Computed values

Formula; Space group; Theory; Result
Au₃Lu₃Sb₄; I-43d; DFT (r2SCAN); "dimensionless Fröhlich parameter α (holes) 0.33; Fröhlich polaron binding energy for holes 4.0 meV; hole large-polaron effective mass 0.644 m0; optical dielectric constant entering the Fröhlich polaron model 23.79; zero-frequency permittivity ε(0) used in polaron modelling 33.5; average LO phonon energy 12 meV"
IO₃ThY; P4/nmm; DFT (r2SCAN); "dimensionless Fröhlich parameter α (holes) 3.62; Fröhlich polaron binding energy for holes 174.4 meV; optical dielectric constant entering the Fröhlich polaron model 4.35; zero-frequency permittivity ε(0) used in polaron modelling 14.2; average LO phonon energy 45 meV"